In2Sn2S5 (No. 26) | r2SCAN+rVV10 | formation energy -0.65 eV per atom